Formula & Method & Remark & DC dielectric constant \\
\hline
amorphous 77SiO$_{2}$·23ZrO$_{2}$ & r2SCAN & a learned potential made the glass & 5.91 \\